| formula | symmetry | system | theory | remark | result |
|---|---|---|---|---|---|
| In3Ho(111) slab | Pm-3m, #221 | thickness t = 5.3 Å | r²SCAN | - | work function Φ 3.52 eV |
| MnWO4 | P-1 | Cr substituting for Mn, 1 in 6 | GGA-PBEsol | - | energy of substitution -0.79 eV |
| UWC2 | Pnma | (100) surface, 11.2 Å film | HSE | doubtful: it includes the strain energy of another functional's geometry | specific surface energy 3.70 J/m2 |
| Zr3SiO | Cmcm, #63 | - | HSE | - | DOS near EF (about ±0.4 eV) 0.285 states/eV per atom; VRH shear modulus G 98.45 GPa; Hill Young's modulus EH 246.7 GPa; ν (Hill average) 0.253 |
| BiSc2SbTe6 | Cm, #8 | - | r2SCAN+D3(BJ) | - | calculated largest eigenvalue gap in the neighborhood of the Fermi level 0.978 eV; calculated gap between the highest occupied and lowest unoccupied levels 0.978 eV |
| Mo3W5 | R32, #155 | neutral molybdenum vacancy, calculated in a cell of 32 atoms | HISS | - | DOS near EF (about ±0.4 eV) 0.378 states/eV per atom |
| Ga2In3P2As3(010) slab | Cm, #8 | thickness t = 6.2 Å | HISS | - | calculated smallest direct gap 1.613 eV |
| Cd2Zn3S2Se3 | R3m | (11-20) surface, 6.0 Å film | BEEF-vdW | - | electron affinity χ 4.22 eV |
| AlV3Zr2 | R-3m, #166 | silicon at the aluminum position, substitution level 1/4 | GGA-PBEsol | - | DOS near EF (about ±0.4 eV) 1.466 states/eV per atom |
| Rb3BAs2 | C2/c, #15 | gallium at the boron position, 25% Ga doping | HSE | - | calculated largest eigenvalue gap in the neighborhood of the Fermi level 1.811 eV; calculated gap between the highest occupied and lowest unoccupied levels 1.811 eV |
| Al2In3P3Sb2 | Cm, #8 | silicon at the phosphorus position (site 3 of 3), substitution level 1/9 | r²SCAN | - | unit-cell parameter a 14.14 angstrom; lattice parameter b 4.181 angstrom; c-axis length 10.40 angstrom; average distance from the dopant site to its 4 nearest neighbors 2.498 angstrom; change in cell volume per atom 0.466 % |
| Ga5IrZr3 | P31m, #157 | tin at the gallium position (12-fold site), substitution level 1/15 | r²SCAN | - | DOS near EF (about ±0.4 eV) 0.457 states/eV per atom |
| WNb | - | (111) thin film, roughly 7 Å in thickness, outermost Nb sites occupied by Ta | HLE17 | - | work function Φ 3.91 eV |
| AgPd4Ca5(101) slab | P4/mmm, #123 | thickness t = 6.9 Å | r2SCAN+SOC | - | work function Φ 3.20 eV |
| PdGdSb2(101) slab | P4/nmm, #129 | thickness t = 8.0 Å | r²SCAN | - | magnetization M 1.81 μ_B/atom |
| Mo2NbSe4Te2 | - | two-dimensional (2D) nanosheet | HSE | doubtful: the cell's symmetry or starting geometry may have kept it from a lower structure | DOS near EF (about ±0.4 eV) 0.304 states/eV per atom |